Computed values

Crystal; System; Functional; Remark; Result
O at an interstitial site in amorphous Ga-Zn oxide (Ga:Zn = 2:1 at. ratio); site whose q = 0 relaxed structure is a peroxide, Ga–O distances 2.06 and 2.22 Å to one O and 1.95 and 2.08 Å to its partner, n-type limit with EF at the CBM, ½O2 reservoir; HSE06; "a learned potential made the glass; not checked against measurements, and a related check on crystals missed; one site in one model"; "formation energy in charge state 0 1.28 eV; formation energy in charge state -2 -1.54 eV"
CNH2 adsorbed on the Ru (0001) facet; -; rev-vdW-DF2; this method missed its lab check; ΔEf (vs. CH4(g), NH3(g), H2(g)) 0.45 eV
SiF adsorbed on Ni/Si-terminated NiSi(010) (axes b < a < c); -; optB88-vdW//rev-vdW-DF2; the same calculation in rev-vdW-DF2 missed its lab check; ΔEf (vs. HF(g), SiH4(g), H2(g)) -2.04 eV
CH2C adsorbed on Al-terminated Al3Ti(110); -; r²SCAN+rVV10//rev-vdW-DF2; the same calculation in rev-vdW-DF2 missed its lab check; formation energy referenced to gas-phase CH4 and H2 2.61 eV
CH3N(CH2)CH2O adsorbed on the Cu (111) facet; -; RPBE//rev-vdW-DF2; the same calculation in rev-vdW-DF2 missed its lab check; energy of formation from CH4(g), NH3(g), H2O(g) and H2(g) 5.53 eV
CH2CH adsorbed on Si-terminated ZrSi2(021) (axes c < a < b); -; RPBE//rev-vdW-DF2; the same calculation in rev-vdW-DF2 missed its lab check; formation energy referenced to gas-phase CH4 and H2 2.06 eV
SiH2(ads) on the mixed Sc–Si termination of ScSi(010) (unit cell edges c < a < b); -; r²SCAN+rVV10//rev-vdW-DF2; "the same calculation in rev-vdW-DF2 missed its lab check; the program warned about an electronic state"; formation energy referenced to gas-phase SiH4 and H2 -0.77 eV
CH3C(CH)(CH3)NH2 adsorbed on the Ir (111) facet; -; rev-vdW-DF2; this method missed its lab check; ΔEf (vs. CH4(g), NH3(g), H2(g)) 1.55 eV
MoCl2 on Mo/N-terminated β-Mo2N(001); -; rev-vdW-DF2; this method missed its lab check; formation energy relative to Mo(s), HCl(g) and H2(g) -2.62 eV
cyclo-CCCH(O)CHCH adsorption structure on Mo(321); -; r²SCAN+rVV10//rev-vdW-DF2; the same calculation in rev-vdW-DF2 missed its lab check; ΔEf (vs. H2O(g), CH4(g), H2(g)) 4.30 eV
CH2 adsorbed on Rh(111) precovered with 6.0 CH3 per nm²; 1.01 nm² cell; optB88-vdW//rev-vdW-DF2; "the same calculation in rev-vdW-DF2 missed its lab check on clean surfaces; the search may have missed a lower arrangement of the layer"; "formation energy referenced to gas-phase CH4 and H2 0.82 eV; adsorption energy penalty vs. the clean surface (positive = weaker binding) 0.06 eV"
an interstitial O2 molecule in amorphous InGaZnO4; at a site beside a void where it rests at charge 0 as a triplet O2 molecule, with O bonded to In at 2.63 Å, and O bonded to no metal, Fermi level at the conduction band minimum, against O2 gas; HSE06; "a learned potential made the glass; not checked against measurements, and a related check on crystals missed; without dispersion; one site in one model"; "formation energy in charge state 0 0.57 eV; formation energy in charge state -1 0.39 eV; formation energy in charge state -2 -0.08 eV"
P2 adsorbed on Si-terminated tetragonal WSi2(112); -; rev-vdW-DF2; "this method missed its lab check; the surface itself rearranges"; formation energy referenced to gas-phase PH3 and H2 -1.99 eV
Ti(NH2)CpCl2 adsorbed on N/Ti-terminated TiN(100); -; rev-vdW-DF2; this method missed its lab check; E_f [Ti(s)/CH4(g)/HCl(g)/NH3(g)/H2(g) references] -0.77 eV
V_O defect in the interface region of a-Al2O3 on a-In3GaZn2O8; with the Fermi level at the a-In3GaZn2O8 VBM and O2 molecules as reference state, 3.9 Å into a-In3GaZn2O8 from interface 1, bonds to 1 gallium, 2 indium and 1 zinc; r2SCAN; "one site in one model; not converged with the cell's size; not checked against measurements"; defect formation energy in charge state 0 3.32 eV
Ti(N(CH3)2) adsorbed on Si-terminated TiSi(210) (axes b < c < a); -; r²SCAN+rVV10//rev-vdW-DF2; the same calculation in rev-vdW-DF2 missed its lab check; formation energy w.r.t. Ti(s) + CH4(g) + NH3(g) + H2(g) 1.37 eV
CH2OH on Al-terminated γ-TiAl(110); -; rev-vdW-DF2; this method missed its lab check; ΔEf (vs. CH4(g), H2O(g), H2(g)) 1.09 eV
CH2NCH* on Al-terminated θ-CuAl2(001); -; RPBE//rev-vdW-DF2; the same calculation in rev-vdW-DF2 missed its lab check; ΔEf (vs. CH4(g), NH3(g), H2(g)) 2.86 eV
N on O's site in amorphous In-Zn oxide (In:Zn = 1:3); at an O site originally bonded to Zn at 2.02 Å, In at 2.11 Å, In at 2.11 Å, In at 2.45 Å, Fermi level at the conduction band minimum, against ½N2 and ½O2; HISS; "a learned potential made the glass; not checked against measurements, and a related check on crystals missed; a single hole may be bound too weakly; one site in one model"; formation energy in charge state 0 4.71 eV
one added water molecule (whole or as two hydroxyls) in amorphous In-Ga-Zn oxide (In:Ga:Zn = 1:4:1); at a site beside a void where it rests at charge 0 as two hydroxyls, with O bonded to Ga at 1.84 Å, Zn at 2.09 Å, and O bonded to In at 2.21 Å, In at 2.26 Å, In at 2.44 Å, Fermi level at the conduction band minimum, against water vapour; DD-PBE0; "a learned potential made the glass; not checked against measurements, and a related check on crystals missed; without dispersion; one site in one model"; formation energy in charge state 0 -1.00 eV
H(ads) as an atomic adsorbate on Si-terminated Mo3Si(110); -; r²SCAN+rVV10//rev-vdW-DF2; the same calculation in rev-vdW-DF2 missed its lab check; formation energy w.r.t. H2 gas -0.14 eV
Ta(N(CH3)2)3 adsorbate on the Si-terminated TaSi2(10-12) slab; -; rev-vdW-DF2; this method missed its lab check; formation energy w.r.t. Ta(s) + CH4(g) + NH3(g) + H2(g) 2.50 eV
oxygen vacancy near the GeO2/Ge(001) interface; 2.5 Å into a-GeO2 from interface 2, 2 Ge neighbors, EF = E_VBM(Ge), O2 molecule reference; HSE06; "one site in one model; not checked against measurements"; "defect formation energy in charge state +2 5.07 eV; defect formation energy in charge state 0 3.54 eV; defect formation energy in charge state -1 4.73 eV"
Cp adsorbed on Si-terminated C54-TiSi2(111); -; r²SCAN+rVV10//rev-vdW-DF2; "the same calculation in rev-vdW-DF2 missed its lab check; the surface itself rearranges"; formation energy referenced to gas-phase CH4 and H2 6.04 eV